Relaxed structures from a DFT study of F at the Σ27 (115)[1-10] symmetric tilt grain boundary in fcc Cu

They can include metastable forms and reference structures, such as a clean host or a free molecule. Learned potentials proposed many of the starting structures, and made any amorphous part.

A periodic cell (216 Cu and 1 F atoms), relaxed in r2SCAN with the first 30 atoms held:
217
Lattice="7.5851 0 0 0 13.1378 0 0 0 24.9664" pbc="T T T"
Cu 0 7.559 0.283
Cu 2.528 7.559 0.283
Cu 5.057 7.559 0.283
Cu 1.264 2.945 0.716
Cu 3.793 2.945 0.716
Cu 6.321 2.945 0.716
Cu 1.264 5.498 1.005
Cu 3.793 5.498 1.005
Cu 6.321 5.498 1.005
Cu 0 10.713 0.956
Cu 2.528 10.713 0.956
Cu 5.057 10.713 0.956
Cu 1.264 12.79 1.396
Cu 3.793 12.79 1.396
Cu 6.321 12.79 1.396
Cu 1.264 6.221 23.57
Cu 3.793 6.221 23.57
Cu 6.321 6.221 23.57
Cu 0 4.144 24.01
Cu 2.528 4.144 24.01
Cu 5.057 4.144 24.01
Cu 1.264 12.067 23.961
Cu 3.793 12.067 23.961
Cu 6.321 12.067 23.961
Cu 1.264 9.514 24.25
Cu 3.793 9.514 24.25
Cu 6.321 9.514 24.25
Cu 0 0.99 24.683
Cu 2.528 0.99 24.683
Cu 5.057 0.99 24.683
Cu 1.262 8.743 1.995
Cu 3.791 8.742 1.995
Cu 6.319 8.742 1.996
Cu 0.003 1.598 2.281
Cu 2.531 1.599 2.28
Cu 5.06 1.598 2.28
Cu 2.527 4.098 2.618
Cu 5.055 4.099 2.623
Cu 7.583 4.098 2.618
Cu 2.524 6.697 2.962
Cu 5.052 6.696 2.965
Cu 7.58 6.697 2.962
Cu 1.264 10.999 3.096
Cu 3.793 10.997 3.094
Cu 6.32 10.998 3.094
Cu 1.267 0.16 3.808
Cu 3.794 0.158 3.808
Cu 6.324 0.159 3.808
Cu 2.523 9.143 4.097
Cu 5.051 9.14 4.099
Cu 7.58 9.143 4.097
Cu 1.262 2.581 4.214
Cu 3.79 2.578 4.215
Cu 6.32 2.579 4.216
Cu 1.257 5.014 4.572
Cu 3.782 5.01 4.574
Cu 6.318 5.01 4.574
Cu 1.253 7.361 5.177
Cu 3.778 7.357 5.179
Cu 6.314 7.358 5.179
Cu 2.526 11.685 5.168
Cu 5.055 11.681 5.168
Cu 7.584 11.686 5.168
Cu 2.522 0.986 5.778
Cu 5.053 0.98 5.774
Cu 7.583 0.986 5.778
Cu 1.256 9.862 6.116
Cu 3.782 9.86 6.117
Cu 6.315 9.861 6.117
Cu 2.517 3.373 6.214
Cu 5.048 3.362 6.214
Cu 7.578 3.375 6.214
Cu 2.502 5.74 6.649
Cu 5.043 5.727 6.625
Cu 7.583 5.742 6.65
Cu 2.505 8.131 7.249
Cu 5.041 8.129 7.229
Cu 7.578 8.132 7.249
Cu 1.257 12.5 7.214
Cu 3.784 12.499 7.206
Cu 6.315 12.499 7.205
Cu 3.779 1.736 7.813
Cu 6.309 1.736 7.814
Cu 1.252 1.751 7.818
Cu 2.517 10.634 8.124
Cu 5.044 10.644 8.118
Cu 7.571 10.633 8.123
Cu 3.772 4.135 8.237
Cu 6.308 4.134 8.237
Cu 1.248 4.161 8.248
Cu 3.773 6.526 8.609
Cu 6.298 6.527 8.61
Cu 1.242 6.564 8.716
Cu 2.516 0.098 9.343
Cu 5.042 0.091 9.347
Cu 7.569 0.099 9.343
Cu 1.247 8.864 9.294
Cu 3.786 8.869 9.258
Cu 6.293 8.869 9.256
Cu 2.512 2.588 9.826
Cu 5.039 2.569 9.824
Cu 7.565 2.587 9.825
Cu 2.496 5.11 10.219
Cu 5.035 5.081 10.178
Cu 7.571 5.109 10.217
Cu 3.785 11.248 10.191
Cu 6.293 11.248 10.192
Cu 1.246 11.26 10.168
Cu 3.771 7.099 10.95
Cu 6.311 7.1 10.951
Cu 1.248 7.219 11.282
Cu 2.527 9.409 11.287
Cu 7.547 9.41 11.283
Cu 1.245 1.046 11.41
Cu 3.764 1.059 11.414
Cu 6.312 1.058 11.414
Cu 5.037 9.27 11.363
Cu 1.24 3.635 11.732
Cu 3.774 3.644 11.739
Cu 6.295 3.644 11.74
Cu 0.01 12.057 12.141
Cu 2.482 12.058 12.14
Cu 5.038 12.13 12.112
Cu 5.039 5.606 12.615
Cu 2.534 5.59 12.683
Cu 7.543 5.593 12.681
Cu 3.317 7.956 13.094
Cu 6.769 7.962 13.093
Cu 3.786 10.272 13.208
Cu 6.282 10.274 13.209
Cu 1.24 9.887 13.282
Cu 2.502 2.391 13.375
Cu 5.034 2.364 13.37
Cu 7.564 2.389 13.376
Cu 1.246 0.308 13.82
Cu 3.758 0.289 13.816
Cu 6.317 0.287 13.817
Cu 1.248 7.261 13.945
F 5.042 7.21 14.046
Cu 3.777 4.369 14.456
Cu 6.3 4.371 14.457
Cu 1.246 4.468 14.476
Cu 0.007 11.5 14.762
Cu 2.475 11.501 14.76
Cu 5.034 11.556 14.798
Cu 5.041 9.099 15.146
Cu 2.529 9.001 15.209
Cu 7.552 9.001 15.212
Cu 3.768 2.124 15.509
Cu 6.299 2.123 15.509
Cu 1.241 2.158 15.506
Cu 2.546 6.333 15.738
Cu 7.541 6.334 15.742
Cu 5.044 6.232 15.839
Cu 1.24 12.999 16.268
Cu 3.754 12.989 16.277
Cu 6.31 12.988 16.278
Cu 2.519 3.95 16.645
Cu 7.562 3.95 16.646
Cu 5.04 3.917 16.663
Cu 1.25 10.585 16.745
Cu 3.775 10.576 16.735
Cu 6.309 10.576 16.736
Cu 1.255 8.119 17.149
Cu 3.794 8.128 17.154
Cu 6.298 8.127 17.155
Cu 2.507 1.505 17.609
Cu 5.037 1.496 17.609
Cu 7.568 1.505 17.609
Cu 1.257 5.721 17.844
Cu 3.776 5.718 17.861
Cu 6.32 5.717 17.863
Cu 2.513 12.226 18.285
Cu 5.04 12.224 18.279
Cu 7.569 12.225 18.283
Cu 3.781 3.239 18.748
Cu 6.311 3.24 18.747
Cu 1.254 3.253 18.734
Cu 2.521 9.836 18.744
Cu 5.048 9.838 18.747
Cu 7.578 9.837 18.744
Cu 2.523 7.443 19.197
Cu 5.053 7.442 19.204
Cu 7.583 7.444 19.197
Cu 1.25 0.752 19.7
Cu 3.779 0.751 19.705
Cu 6.308 0.752 19.704
Cu 2.526 4.998 19.872
Cu 5.053 4.994 19.876
Cu 7.583 5 19.871
Cu 1.256 11.537 20.357
Cu 3.785 11.534 20.356
Cu 6.314 11.534 20.356
Cu 1.263 9.098 20.744
Cu 3.791 9.095 20.744
Cu 6.32 9.096 20.743
Cu 2.52 2.536 20.809
Cu 5.051 2.534 20.815
Cu 7.582 2.536 20.809
Cu 1.268 6.675 21.173
Cu 3.795 6.673 21.173
Cu 6.326 6.674 21.173
Cu 1.264 4.375 21.907
Cu 3.79 4.372 21.909
Cu 6.322 4.372 21.909
Cu 2.522 0.099 21.951
Cu 5.051 0.094 21.95
Cu 7.58 0.098 21.95
Cu 2.526 10.655 22.331
Cu 5.054 10.654 22.33
Cu 7.583 10.655 22.331
Cu 0.004 8.157 22.683
Cu 2.532 8.157 22.684
Cu 5.06 8.157 22.683
Cu 1.262 2.131 22.942
Cu 3.79 2.128 22.941
Cu 6.32 2.128 22.94

A periodic cell (216 Cu and 1 F atoms), relaxed in r2SCAN with the first 30 atoms held:
217
Lattice="7.5851 0 0 0 13.1378 0 0 0 24.9664" pbc="T T T"
Cu 0 7.559 0.283
Cu 2.528 7.559 0.283
Cu 5.057 7.559 0.283
Cu 1.264 2.945 0.716
Cu 3.793 2.945 0.716
Cu 6.321 2.945 0.716
Cu 1.264 5.498 1.005
Cu 3.793 5.498 1.005
Cu 6.321 5.498 1.005
Cu 0 10.713 0.956
Cu 2.528 10.713 0.956
Cu 5.057 10.713 0.956
Cu 1.264 12.79 1.396
Cu 3.793 12.79 1.396
Cu 6.321 12.79 1.396
Cu 1.264 6.221 23.57
Cu 3.793 6.221 23.57
Cu 6.321 6.221 23.57
Cu 0 4.144 24.01
Cu 2.528 4.144 24.01
Cu 5.057 4.144 24.01
Cu 1.264 12.067 23.961
Cu 3.793 12.067 23.961
Cu 6.321 12.067 23.961
Cu 1.264 9.514 24.25
Cu 3.793 9.514 24.25
Cu 6.321 9.514 24.25
Cu 0 0.99 24.683
Cu 2.528 0.99 24.683
Cu 5.057 0.99 24.683
Cu 1.262 8.711 2.035
Cu 3.789 8.711 2.034
Cu 6.319 8.71 2.034
Cu 0.004 1.589 2.278
Cu 2.53 1.589 2.278
Cu 5.06 1.589 2.28
Cu 2.526 4.091 2.629
Cu 5.055 4.092 2.628
Cu 7.584 4.092 2.628
Cu 2.524 6.682 3.011
Cu 5.051 6.684 3.009
Cu 7.578 6.683 3.011
Cu 1.263 10.959 3.068
Cu 3.791 10.958 3.067
Cu 6.32 10.957 3.068
Cu 1.265 0.12 3.798
Cu 3.791 0.12 3.794
Cu 6.325 0.12 3.794
Cu 1.262 2.541 4.214
Cu 3.789 2.544 4.211
Cu 6.32 2.544 4.211
Cu 2.522 9.139 4.179
Cu 5.051 9.136 4.174
Cu 7.579 9.138 4.179
Cu 1.257 4.985 4.593
Cu 3.787 4.988 4.593
Cu 6.312 4.989 4.592
Cu 2.525 11.599 5.118
Cu 5.053 11.599 5.112
Cu 7.582 11.598 5.117
Cu 1.251 7.341 5.253
Cu 3.78 7.346 5.255
Cu 6.308 7.346 5.254
Cu 2.524 0.897 5.772
Cu 5.052 0.901 5.757
Cu 7.58 0.896 5.771
Cu 2.519 3.297 6.202
Cu 5.047 3.298 6.203
Cu 7.575 3.297 6.202
Cu 1.254 9.86 6.264
Cu 3.785 9.861 6.261
Cu 6.308 9.86 6.26
Cu 2.516 5.674 6.664
Cu 5.041 5.685 6.664
Cu 7.567 5.674 6.663
Cu 3.806 12.335 7.147
Cu 6.292 12.335 7.147
Cu 1.256 12.339 7.16
Cu 2.513 8.091 7.341
Cu 7.565 8.09 7.34
Cu 5.039 8.103 7.353
Cu 1.254 1.616 7.802
Cu 3.8 1.626 7.792
Cu 6.294 1.627 7.792
Cu 1.247 4.021 8.219
Cu 3.779 4.034 8.215
Cu 6.3 4.035 8.214
Cu 2.509 10.569 8.36
Cu 5.042 10.583 8.37
Cu 7.574 10.568 8.362
Cu 1.243 6.422 8.658
Cu 3.773 6.445 8.671
Cu 6.297 6.446 8.671
Cu 2.69 13.074 9.154
Cu 7.403 13.073 9.153
Cu 1.242 8.675 9.43
Cu 3.767 8.73 9.449
Cu 6.305 8.731 9.447
Cu 5.046 12.988 9.531
Cu 5.041 2.438 9.809
Cu 2.514 2.47 9.815
Cu 7.568 2.469 9.814
Cu 5.034 4.943 10.17
Cu 2.515 4.962 10.159
Cu 7.551 4.963 10.16
Cu 3.774 10.958 10.539
Cu 6.309 10.954 10.54
Cu 1.25 10.716 10.639
F 1.253 12.802 10.568
Cu 1.245 6.836 11.117
Cu 3.784 6.855 11.11
Cu 6.29 6.857 11.111
Cu 3.787 1.08 11.499
Cu 6.301 1.079 11.502
Cu 2.523 8.87 11.629
Cu 5.036 8.925 11.59
Cu 7.551 8.872 11.627
Cu 1.253 1.354 11.744
Cu 3.763 3.585 11.726
Cu 6.303 3.585 11.726
Cu 1.24 3.709 11.762
Cu 5.041 12.179 12.25
Cu 2.558 12.118 12.393
Cu 7.523 12.118 12.392
Cu 2.525 5.541 12.803
Cu 5.038 5.501 12.781
Cu 7.55 5.543 12.803
Cu 1.243 10.155 13.249
Cu 3.78 10.162 13.244
Cu 6.29 10.163 13.242
Cu 2.51 2.58 13.537
Cu 5.033 2.565 13.513
Cu 7.558 2.577 13.535
Cu 1.249 7.583 13.559
Cu 3.785 7.584 13.552
Cu 6.299 7.586 13.551
Cu 3.777 0.453 13.913
Cu 6.3 0.452 13.914
Cu 1.246 0.427 13.972
Cu 1.245 4.529 14.633
Cu 3.777 4.521 14.638
Cu 6.301 4.521 14.639
Cu 2.503 11.574 14.812
Cu 5.032 11.596 14.778
Cu 7.56 11.575 14.811
Cu 5.042 9.078 15.15
Cu 2.516 9.063 15.154
Cu 7.568 9.064 15.153
Cu 1.242 2.226 15.646
Cu 3.774 2.224 15.635
Cu 6.297 2.224 15.635
Cu 2.519 6.524 15.582
Cu 5.045 6.526 15.581
Cu 7.571 6.523 15.583
Cu 1.236 13.041 16.347
Cu 3.766 13.05 16.32
Cu 6.292 13.05 16.32
Cu 2.516 4.032 16.744
Cu 5.042 4.031 16.748
Cu 7.569 4.032 16.744
Cu 1.246 10.628 16.747
Cu 3.778 10.639 16.74
Cu 6.302 10.64 16.741
Cu 1.255 8.209 17.135
Cu 3.786 8.217 17.135
Cu 6.31 8.218 17.136
Cu 2.511 1.532 17.694
Cu 5.037 1.534 17.693
Cu 7.562 1.532 17.695
Cu 1.258 5.847 17.765
Cu 3.786 5.851 17.765
Cu 6.315 5.852 17.765
Cu 2.514 12.26 18.324
Cu 5.038 12.264 18.319
Cu 7.562 12.259 18.324
Cu 5.047 9.886 18.749
Cu 1.254 3.288 18.78
Cu 3.781 3.289 18.783
Cu 6.311 3.289 18.784
Cu 2.519 9.883 18.751
Cu 7.575 9.882 18.751
Cu 2.528 7.499 19.184
Cu 5.056 7.501 19.185
Cu 7.584 7.499 19.184
Cu 1.249 0.769 19.761
Cu 3.778 0.771 19.763
Cu 6.305 0.77 19.764
Cu 2.526 5.073 19.818
Cu 5.055 5.074 19.817
Cu 7.584 5.073 19.818
Cu 1.254 11.554 20.383
Cu 3.784 11.555 20.385
Cu 6.31 11.554 20.385
Cu 1.262 9.12 20.749
Cu 3.791 9.121 20.748
Cu 6.319 9.121 20.748
Cu 2.521 2.57 20.827
Cu 5.049 2.571 20.827
Cu 7.579 2.57 20.827
Cu 1.27 6.707 21.162
Cu 3.798 6.706 21.162
Cu 6.327 6.706 21.163
Cu 1.263 4.409 21.884
Cu 3.791 4.409 21.883
Cu 6.319 4.409 21.883
Cu 2.521 0.112 21.983
Cu 5.049 0.113 21.984
Cu 7.578 0.112 21.984
Cu 2.525 10.658 22.342
Cu 5.053 10.658 22.343
Cu 7.582 10.658 22.342
Cu 0.004 8.161 22.686
Cu 2.533 8.161 22.687
Cu 5.061 8.161 22.686
Cu 1.261 2.155 22.948
Cu 3.789 2.155 22.949
Cu 6.319 2.155 22.948

A periodic cell (215 Cu and 1 F atoms), relaxed in r2SCAN with the first 30 atoms held:
216
Lattice="7.5851 0 0 0 13.1378 0 0 0 24.9664" pbc="T T T"
Cu 0 7.559 0.283
Cu 2.528 7.559 0.283
Cu 5.057 7.559 0.283
Cu 1.264 2.945 0.716
Cu 3.793 2.945 0.716
Cu 6.321 2.945 0.716
Cu 1.264 5.498 1.005
Cu 3.793 5.498 1.005
Cu 6.321 5.498 1.005
Cu 0 10.713 0.956
Cu 2.528 10.713 0.956
Cu 5.057 10.713 0.956
Cu 1.264 12.79 1.396
Cu 3.793 12.79 1.396
Cu 6.321 12.79 1.396
Cu 1.264 6.221 23.57
Cu 3.793 6.221 23.57
Cu 6.321 6.221 23.57
Cu 0 4.144 24.01
Cu 2.528 4.144 24.01
Cu 5.057 4.144 24.01
Cu 1.264 12.067 23.961
Cu 3.793 12.067 23.961
Cu 6.321 12.067 23.961
Cu 1.264 9.514 24.25
Cu 3.793 9.514 24.25
Cu 6.321 9.514 24.25
Cu 0 0.99 24.683
Cu 2.528 0.99 24.683
Cu 5.057 0.99 24.683
Cu 1.262 8.72 2.035
Cu 3.791 8.719 2.034
Cu 6.319 8.719 2.034
Cu 0.003 1.592 2.29
Cu 2.532 1.592 2.29
Cu 5.06 1.591 2.289
Cu 2.526 4.088 2.635
Cu 5.054 4.09 2.638
Cu 7.584 4.088 2.635
Cu 2.523 6.678 3.002
Cu 5.052 6.678 3.005
Cu 7.58 6.678 3.003
Cu 1.265 10.973 3.09
Cu 3.791 10.974 3.09
Cu 6.322 10.974 3.09
Cu 1.266 0.131 3.819
Cu 3.795 0.132 3.82
Cu 6.323 0.132 3.82
Cu 1.262 2.543 4.238
Cu 3.791 2.542 4.239
Cu 6.317 2.542 4.239
Cu 2.524 9.142 4.173
Cu 5.052 9.142 4.171
Cu 7.581 9.141 4.173
Cu 1.259 4.978 4.608
Cu 3.782 4.977 4.605
Cu 6.319 4.975 4.606
Cu 1.254 7.337 5.235
Cu 3.78 7.335 5.234
Cu 6.311 7.334 5.234
Cu 2.525 11.628 5.167
Cu 5.054 11.628 5.164
Cu 7.584 11.628 5.167
Cu 2.523 0.908 5.815
Cu 5.051 0.904 5.819
Cu 7.581 0.908 5.815
Cu 2.517 3.29 6.247
Cu 5.047 3.288 6.246
Cu 7.576 3.29 6.248
Cu 1.255 9.856 6.24
Cu 3.783 9.859 6.241
Cu 6.312 9.858 6.241
Cu 2.514 5.676 6.678
Cu 5.044 5.67 6.663
Cu 7.573 5.676 6.678
Cu 1.257 12.387 7.244
Cu 3.782 12.385 7.243
Cu 6.317 12.385 7.243
Cu 2.516 8.084 7.318
Cu 5.042 8.083 7.309
Cu 7.568 8.084 7.319
Cu 1.252 1.608 7.882
Cu 3.78 1.601 7.887
Cu 6.309 1.601 7.887
Cu 1.248 4.045 8.261
Cu 3.775 4.038 8.251
Cu 6.304 4.037 8.252
Cu 2.519 10.586 8.31
Cu 5.044 10.586 8.302
Cu 7.569 10.586 8.31
Cu 1.246 6.446 8.675
Cu 3.775 6.445 8.665
Cu 6.301 6.444 8.665
Cu 3.782 8.749 9.384
Cu 6.295 8.75 9.382
Cu 1.246 8.794 9.355
Cu 2.513 13.036 9.479
Cu 5.042 13.027 9.482
Cu 7.572 13.038 9.48
Cu 2.507 2.487 9.856
Cu 5.038 2.485 9.856
Cu 7.57 2.487 9.856
Cu 2.509 4.982 10.204
Cu 5.034 4.986 10.195
Cu 7.559 4.978 10.202
Cu 3.773 10.99 10.45
Cu 6.306 10.992 10.448
Cu 1.248 10.993 10.46
F 1.246 7.25 10.857
Cu 3.794 6.915 11.087
Cu 6.283 6.915 11.087
Cu 1.247 1.066 11.477
Cu 3.773 1.073 11.479
Cu 6.305 1.074 11.48
Cu 2.532 9.005 11.537
Cu 5.036 8.994 11.522
Cu 7.54 9.006 11.535
Cu 1.24 3.631 11.773
Cu 3.765 3.638 11.775
Cu 6.3 3.637 11.774
Cu 2.51 12.145 12.208
Cu 5.041 12.15 12.2
Cu 7.569 12.147 12.207
Cu 7.57 5.593 12.749
Cu 2.504 5.595 12.751
Cu 5.038 5.594 12.771
Cu 1.241 10.174 13.206
Cu 3.772 10.189 13.203
Cu 6.298 10.188 13.205
Cu 2.504 2.424 13.439
Cu 5.033 2.428 13.434
Cu 7.561 2.424 13.438
Cu 1.247 7.616 13.548
Cu 3.766 7.642 13.489
Cu 6.314 7.643 13.489
Cu 1.244 0.352 13.88
Cu 3.775 0.351 13.878
Cu 6.3 0.351 13.878
Cu 1.246 4.436 14.501
Cu 3.774 4.428 14.512
Cu 6.303 4.428 14.512
Cu 5.031 11.546 14.768
Cu 2.502 11.554 14.771
Cu 7.561 11.553 14.772
Cu 2.515 9.059 15.124
Cu 5.04 9.051 15.123
Cu 7.565 9.058 15.125
Cu 2.519 6.463 15.498
Cu 5.045 6.469 15.493
Cu 7.568 6.463 15.498
Cu 1.243 2.178 15.568
Cu 3.77 2.175 15.569
Cu 6.301 2.174 15.569
Cu 1.237 13.018 16.3
Cu 3.768 13.017 16.298
Cu 6.292 13.016 16.298
Cu 2.513 4.008 16.649
Cu 5.043 4.008 16.65
Cu 7.572 4.008 16.65
Cu 1.247 10.607 16.722
Cu 3.775 10.607 16.721
Cu 6.304 10.606 16.721
Cu 1.253 8.172 17.093
Cu 3.781 8.171 17.091
Cu 6.311 8.171 17.091
Cu 2.51 1.519 17.647
Cu 5.037 1.522 17.647
Cu 7.565 1.52 17.647
Cu 1.258 5.811 17.722
Cu 3.786 5.81 17.721
Cu 6.315 5.81 17.721
Cu 2.511 12.243 18.298
Cu 5.038 12.242 18.297
Cu 7.568 12.243 18.298
Cu 1.254 3.289 18.721
Cu 3.782 3.292 18.72
Cu 6.311 3.292 18.72
Cu 2.519 9.86 18.728
Cu 5.047 9.857 18.726
Cu 7.576 9.859 18.729
Cu 2.526 7.472 19.154
Cu 5.055 7.471 19.152
Cu 7.582 7.472 19.154
Cu 1.25 0.766 19.729
Cu 3.779 0.765 19.727
Cu 6.306 0.766 19.727
Cu 2.526 5.057 19.802
Cu 5.055 5.057 19.8
Cu 7.584 5.057 19.801
Cu 1.255 11.545 20.364
Cu 3.784 11.545 20.364
Cu 6.311 11.546 20.364
Cu 1.262 9.108 20.73
Cu 3.791 9.109 20.731
Cu 6.318 9.109 20.731
Cu 2.523 2.573 20.79
Cu 5.051 2.573 20.789
Cu 7.578 2.572 20.79
Cu 1.27 6.698 21.149
Cu 3.799 6.697 21.149
Cu 6.326 6.697 21.149
Cu 1.263 4.402 21.879
Cu 3.793 4.403 21.877
Cu 6.32 4.403 21.878
Cu 2.522 0.106 21.961
Cu 5.05 0.108 21.962
Cu 7.577 0.107 21.961
Cu 2.526 10.656 22.331
Cu 5.054 10.656 22.332
Cu 7.582 10.656 22.332
Cu 0.004 8.159 22.678
Cu 2.533 8.159 22.677
Cu 5.061 8.159 22.678
Cu 1.262 2.146 22.928
Cu 3.791 2.148 22.93
Cu 6.319 2.148 22.93

A periodic cell (215 Cu and 1 F atoms), relaxed in r2SCAN with the first 30 atoms held:
216
Lattice="7.5851 0 0 0 13.1378 0 0 0 24.9664" pbc="T T T"
Cu 0 7.559 0.283
Cu 2.528 7.559 0.283
Cu 5.057 7.559 0.283
Cu 1.264 2.945 0.716
Cu 3.793 2.945 0.716
Cu 6.321 2.945 0.716
Cu 1.264 5.498 1.005
Cu 3.793 5.498 1.005
Cu 6.321 5.498 1.005
Cu 0 10.713 0.956
Cu 2.528 10.713 0.956
Cu 5.057 10.713 0.956
Cu 1.264 12.79 1.396
Cu 3.793 12.79 1.396
Cu 6.321 12.79 1.396
Cu 1.264 6.221 23.57
Cu 3.793 6.221 23.57
Cu 6.321 6.221 23.57
Cu 0 4.144 24.01
Cu 2.528 4.144 24.01
Cu 5.057 4.144 24.01
Cu 1.264 12.067 23.961
Cu 3.793 12.067 23.961
Cu 6.321 12.067 23.961
Cu 1.264 9.514 24.25
Cu 3.793 9.514 24.25
Cu 6.321 9.514 24.25
Cu 0 0.99 24.683
Cu 2.528 0.99 24.683
Cu 5.057 0.99 24.683
Cu 1.262 8.72 2.035
Cu 3.792 8.72 2.035
Cu 6.318 8.72 2.036
Cu 0.003 1.592 2.29
Cu 2.533 1.591 2.29
Cu 5.06 1.592 2.287
Cu 2.526 4.086 2.633
Cu 5.055 4.086 2.637
Cu 7.584 4.087 2.634
Cu 2.522 6.678 3.003
Cu 5.051 6.674 2.996
Cu 7.58 6.677 3.003
Cu 1.264 10.976 3.089
Cu 3.792 10.976 3.089
Cu 6.321 10.976 3.089
Cu 1.268 0.134 3.819
Cu 3.797 0.133 3.819
Cu 6.324 0.134 3.819
Cu 1.261 2.542 4.241
Cu 3.789 2.538 4.241
Cu 6.318 2.538 4.24
Cu 2.525 9.146 4.173
Cu 7.58 9.146 4.172
Cu 5.051 9.151 4.179
Cu 1.258 4.976 4.607
Cu 3.78 4.969 4.604
Cu 6.319 4.969 4.604
Cu 1.254 7.338 5.23
Cu 3.788 7.327 5.213
Cu 6.305 7.328 5.213
Cu 2.527 11.634 5.162
Cu 5.056 11.631 5.166
Cu 7.584 11.634 5.161
Cu 2.524 0.901 5.824
Cu 5.053 0.9 5.822
Cu 7.583 0.901 5.823
Cu 2.517 3.292 6.247
Cu 5.046 3.283 6.247
Cu 7.575 3.291 6.248
Cu 1.256 9.869 6.242
Cu 3.783 9.871 6.248
Cu 6.316 9.871 6.249
Cu 2.511 5.684 6.676
Cu 5.043 5.667 6.657
Cu 7.573 5.683 6.676
Cu 2.53 8.092 7.276
Cu 5.042 8.085 7.303
Cu 7.557 8.092 7.276
Cu 1.259 12.374 7.261
Cu 3.786 12.377 7.252
Cu 6.318 12.376 7.253
Cu 1.252 1.618 7.883
Cu 3.779 1.599 7.888
Cu 6.311 1.599 7.887
Cu 3.777 4.038 8.248
Cu 6.303 4.037 8.248
Cu 1.247 4.074 8.252
Cu 0 10.553 8.317
Cu 2.51 10.555 8.317
Cu 5.047 10.58 8.316
Cu 3.778 6.449 8.657
Cu 6.295 6.448 8.657
Cu 1.245 6.508 8.668
Cu 3.794 8.745 9.375
Cu 6.29 8.743 9.376
Cu 2.516 13.041 9.477
Cu 5.045 13.045 9.486
Cu 7.574 13.043 9.478
F 1.241 8.427 9.68
Cu 2.51 2.5 9.849
Cu 7.571 2.503 9.849
Cu 5.04 2.497 9.852
Cu 2.507 5.006 10.191
Cu 5.035 4.993 10.195
Cu 7.563 5.007 10.191
Cu 1.252 11.017 10.434
Cu 3.769 10.999 10.439
Cu 6.315 10.998 10.44
Cu 3.783 6.926 11.096
Cu 6.296 6.926 11.096
Cu 1.247 6.897 11.166
Cu 1.25 1.09 11.478
Cu 3.776 1.083 11.475
Cu 6.31 1.086 11.475
Cu 2.535 9.024 11.538
Cu 5.039 9.012 11.51
Cu 7.541 9.024 11.541
Cu 1.242 3.645 11.763
Cu 3.77 3.639 11.766
Cu 6.3 3.639 11.766
Cu 2.513 12.155 12.193
Cu 5.042 12.163 12.19
Cu 7.571 12.155 12.193
Cu 2.518 5.591 12.785
Cu 5.041 5.584 12.784
Cu 7.563 5.59 12.785
Cu 1.244 10.206 13.195
Cu 3.776 10.207 13.2
Cu 6.297 10.207 13.201
Cu 5.035 2.442 13.441
Cu 2.506 2.452 13.443
Cu 7.565 2.452 13.443
Cu 1.252 7.662 13.508
Cu 3.78 7.655 13.487
Cu 6.309 7.656 13.486
Cu 1.246 0.366 13.871
Cu 3.77 0.364 13.871
Cu 6.307 0.364 13.871
Cu 1.249 4.437 14.537
Cu 3.775 4.435 14.534
Cu 6.309 4.436 14.536
Cu 2.504 11.564 14.77
Cu 5.034 11.564 14.765
Cu 7.563 11.563 14.77
Cu 2.516 9.07 15.124
Cu 5.043 9.068 15.116
Cu 7.57 9.07 15.124
Cu 2.521 6.478 15.492
Cu 5.049 6.481 15.484
Cu 7.575 6.479 15.494
Cu 1.245 2.176 15.573
Cu 3.774 2.177 15.572
Cu 6.302 2.177 15.572
Cu 1.24 13.022 16.299
Cu 3.77 13.022 16.298
Cu 6.295 13.022 16.298
Cu 2.515 4.003 16.67
Cu 5.044 4.004 16.663
Cu 7.574 4.002 16.67
Cu 1.248 10.614 16.721
Cu 3.779 10.614 16.72
Cu 6.304 10.614 16.72
Cu 1.256 8.176 17.087
Cu 3.787 8.178 17.088
Cu 6.312 8.178 17.087
Cu 2.512 1.521 17.65
Cu 5.039 1.522 17.653
Cu 7.567 1.521 17.65
Cu 1.259 5.816 17.718
Cu 3.789 5.817 17.716
Cu 6.315 5.816 17.717
Cu 2.513 12.247 18.298
Cu 5.04 12.247 18.3
Cu 7.568 12.247 18.299
Cu 1.255 3.285 18.735
Cu 3.784 3.288 18.732
Cu 6.311 3.288 18.732
Cu 2.52 9.861 18.724
Cu 5.049 9.861 18.725
Cu 7.577 9.861 18.724
Cu 2.528 7.475 19.148
Cu 7.583 7.475 19.149
Cu 5.056 7.475 19.151
Cu 1.25 0.767 19.732
Cu 3.779 0.766 19.733
Cu 6.308 0.767 19.733
Cu 0 5.06 19.798
Cu 2.528 5.061 19.798
Cu 5.056 5.061 19.798
Cu 1.256 11.546 20.364
Cu 3.783 11.545 20.364
Cu 6.313 11.546 20.364
Cu 1.263 9.109 20.727
Cu 3.791 9.11 20.729
Cu 6.32 9.11 20.73
Cu 2.523 2.571 20.797
Cu 5.051 2.571 20.797
Cu 7.579 2.572 20.797
Cu 1.272 6.7 21.147
Cu 3.799 6.7 21.147
Cu 6.328 6.7 21.148
Cu 1.264 4.404 21.877
Cu 3.792 4.405 21.877
Cu 6.321 4.405 21.877
Cu 2.521 0.107 21.963
Cu 5.05 0.107 21.963
Cu 7.577 0.107 21.964
Cu 2.526 10.656 22.331
Cu 5.055 10.656 22.331
Cu 7.583 10.656 22.331
Cu 0.005 8.16 22.677
Cu 2.533 8.16 22.677
Cu 5.062 8.16 22.677
Cu 1.262 2.147 22.93
Cu 3.79 2.148 22.933
Cu 6.318 2.149 22.933
